Calculated properties

formula & symmetry & system & theory & remark & result \\
\hline
IrRhAu$_4$Zn$_{10}$ & Cmmm & - & PET-OMAD-S (machine-learned potential) & - & transverse speed of sound in a polycrystal 1.876 km/s; elastic Debye temperature 258.8 K \\
MnI$_4$ & P$\bar{1}$ & - & rVV10 & doubtful: the moment doesn't fit the electron count, so bands are partly filled on this k-mesh & calculated gap between filled and empty levels 0.000 eV \\
K$_3$SiTe$_3$ & C2/m & arsenic at the silicon position (AsSi), 1 of 4 replaced & DFT-LDA & - & calculated gap between filled and empty levels 0.000 eV \\
Cd2HgSe2Te & Imm2 & (010) surface, 11.1 Å film & optB86b-vdW & doubtful: it includes the strain energy of another functional's geometry & surface energy 0.36 J/m2 \\
Li$_6$BiSb & C2/m & - & DFT (PBEsol) & - & hole mass (harmonic mean over directions) 0.338 m_e; energy of mixing from Li3Bi and Li3Sb in the P63/mmc structure 0.984 meV/atom \\
TaCu & P4/nmm & (110) surface, 7.9 Å film & HSE03 & - & work function 4.32 eV \\
Pb$_3$SnSe$_4$ & - & film with its surfaces parallel to the (110) planes, thickness ≈ 12 Å, indexed as {100} in the underlying cubic cell, Cd substituted for the outermost Sn & r2SCAN meta-GGA & - & electron affinity 3.46 eV \\
Pd$_3$PtSi$_8$ & C2/m & - & HISS & - & energy of mixing from PtSi2 and PdSi2 in the Pnnm structure 2.871 meV/atom \\
Ta4CdC2As & Amm2 & - & DFT (PBEsol) & doubtful: it relaxed to a cell whose proportions differ from the given one's by over 8% & calculated band gap 0.00 eV \\
LaO$_2$ & Immm & (100) surface plane, 11.1 Å slab & HSE12+SOC & - & ionization energy 4.68 eV \\
Ta$_5$Ru & - & film with its surfaces parallel to the (010) planes, thickness ≈ 14 Å, indexed as {110} in the underlying cubic cell, Hf substituted for the outermost Ta & DFT-LDA & - & calculated band gap 0.00 eV \\
Y$_2$CI$_2$ & - & scandium at the yttrium position (ScY) in a sheet, 1 of 14 replaced & r2SCAN meta-GGA & - & ionization energy 5.36 eV \\
HfMoSi$_4$ & P4/mmm & (110) surface plane, 9.1 Å slab & mBEEF & - & work function 4.25 eV \\
Zr$_2$CrZn & P4/mmm & - & PET-OMat-S (machine-learned potential) & - & lowest optical phonon at the zone centre (negative if imaginary) 99.35 cm⁻¹ \\
Ti$_6$CSb$_2$ & P$\bar{6}$2m & chlorine at the carbon position (ClC), 1 of 6 replaced & SOGGA & - & density of states within about 0.4 eV of the Fermi level 0.934 states/eV per atom \\
Rb$_2$Li$_2$ThO$_4$ & C2/m & - & DFT (PBEsol) & - & energy of formation -2.33 eV/atom \\
WMoS3Se & P2/m & sheet, 1 layer & DFT-LDA & - & mean electron mass 0.40 m_e \\
InAlPSb & Cc & (010) surface plane, 17.0 Å slab & PBEsol+D3(BJ) & doubtful: it includes the strain energy of another functional's geometry & surface energy 0.92 J/m2 \\
ordered Rb₀.₅K₁.₅AuP & Pm, no. 6 & neutral vacant Rb site, 32 atoms/cell & r2SCAN meta-GGA & - & mean outward shift of the defect site's first shell of neighbours -0.102 Å; largest shift of a host atom 0.631 Å \\
CrFe3Sb4 & P-3m1 & (10-10) surface, 10.2 Å film & r2SCAN meta-GGA & doubtful: it includes the strain energy of another functional's geometry & surface energy 0.86 J/m2 \\
HfFe$_4$Pt & F$\bar{4}$3m & - & r2SCAN meta-GGA & - & density of states within about 0.4 eV of the Fermi level 0.699 states/eV per atom; spin polarisation near the Fermi level -52.27 %; largest spin moment on one atom 2.567 μB \\
ordered Zr$_{0.8}$Ti$_{0.2}$C & C2/m & scandium at the zirconium position (ScZr) (site 1 of 2), 1 of 12 replaced & HSE06 hybrid DFT & doubtful: it includes the strain energy of another functional's geometry & substitution energy 1.22 eV \\
MnFe6Al5 & Cmmm & - & DFT (PBEsol) & - & bulk modulus 196 GPa \\
In$_5$GaP$_3$As$_3$ & Pm & - & r2SCAN meta-GGA & - & lattice constant a 7.269 Å; lattice constant b 4.190 Å; lattice constant c 10.28 Å \\
La$_5$Ag$_2$Sn & I4/mcm & neutral tin-site vacancy (VSn), 32-atom supercell, referenced to the pure elements & HSE06 hybrid DFT & doubtful: it includes the strain energy of another functional's geometry & defect formation energy 3.27 eV \\
Ti$_2$MnPd$_3$Cd$_2$ & Fmmm & - & PET-OMat-S (machine-learned potential) & - & energy of formation -0.24 eV/atom \\
ordered In$_{0.625}$Al$_{0.375}$Sb & Amm2 & tellurium at the antimony position (TeSb) (site 4 of 6), 1 of 16 replaced & HSE06 hybrid DFT & - & calculated widest gap near the Fermi level 0.729 eV; calculated gap between filled and empty levels 0.000 eV \\
TaNbMnB4 & Imm2 & - & r2SCAN meta-GGA & - & density of states within about 0.2 eV of the Fermi level 0.242 states/eV per atom; spin polarisation near the Fermi level -13.42 %; largest spin moment on one atom 2.719 μB \\
Sr$_2$MgSb$_2$ & Cmc2$_1$ & - & DFT (PBEsol) & doubtful & mean electronic relative permittivity 10.23; long-wavelength refractive index (mean over directions) 3.199 \\
MgCuAs & - & film with its surfaces parallel to the (11$\bar{2}$0) planes, approximately 8 Å thick, indexed in the ordered unit cell, with Cd on the outermost Mg sites & HSE06 hybrid DFT & - & electron affinity 4.18 eV \\
IrCuO$_4$ & I4$_1$md & - & HSE06 hybrid DFT & - & calculated band gap 0.00 eV \\
Mg$_4$Au$_2$In & R$\bar{3}$m & (10$\bar{1}$1) surface plane, 11.9 Å slab & r2SCAN meta-GGA & - & mean distance to the nearest neighbour 2.708 Å; distance between the film's outermost nuclei 11.37 Å; shortest distance between two atoms 2.614 Å \\